Calculated properties

1. Ru₃CoSc₄C₈ (I4̄2m), under an applied pressure of 1.5 GPa: DFT (PBEsol) volume 11.0 Å³ per atom
2. NiCo₃AlTa (R3m): DFT (PBEsol) density of states within about 0.2 eV of the Fermi level 1.204 states/eV per atom, spin polarisation near the Fermi level -25.04 %, largest spin moment on one atom 0.491 μB
3. TiMnAgSe₄ (C2/m), in the unit cell of AgMnTiS₄: DFT (PBEsol) density of states within about 0.4 eV of the Fermi level 0.570 states/eV per atom, largest spin moment on one atom 2.381 μB
4. Zn₅Cd₂S₄Se₃ (R3m): DFT (r2SCAN) hole mass (harmonic mean over directions) 0.479 m_e
5. chalcopyrite zinc germanium phosphide (I4̄2d), -1.5% equibiaxial strain in (110), other strain components zero: DFT (PBEsol) mean electron mass 0.35 electron masses
6. MgVO2 (C2/m): DFT (PBEsol) energy of formation -2.21 eV per atom
7. Si₂CO₆ (C222): SCAN (remark: doubtful: it includes the strain energy of another functional's geometry) energy of formation -2.31 eV per atom
8. CdPbF₄ (P4/mmm), under an applied pressure of 5 GPa: hybrid DFT (HSE06) theoretical smallest direct gap 5.260 eV, hole mass (harmonic mean over directions) 2.196 m_e
9. Ir₃Al₃Ti₂ (R3̄m): hybrid DFT (HSE06) theoretical band gap 0.00 eV
10. Co₂Hf₂SiGe₃ (Amm2): DFT (r2SCAN) volume 15.3 Å³ per atom
11. rock-salt thallium chloride, (110) in-plane biaxial strain of +1%: GAM energy relative to the unstrained cell 0.343 meV/atom, mean in-plane stress, positive in tension 0.272 GPa
12. ZrYN₂ (P4/mmm): AM05 volume 12.9 Å³ per atom
13. BiCu₂Ba₂As (P6̄m2), under an applied pressure of 1 GPa: SevenNet-l3i5 (machine-learned potential) volume 27.8 Å³ per atom
14. ZrHf₂SeTe₅ (P3m1): HSE12s density of states within about 0.2 eV of the Fermi level 0.120 states/eV per atom
15. titanium tritelluride (P4/mmm), (110) in-plane biaxial strain of +2%: SevenNet-l3i5 (machine-learned potential) energy relative to the unstrained cell 7.573 meV/atom, mean in-plane stress, positive in tension 2.089 GPa
16. CoNiAs (F-43m): PBEsol+DMFT largest lasting moment of a d shell in the paramagnet 0.203 μB, largest instantaneous moment of a d shell 1.428 μB, mass enhancement of the quasiparticles 1.427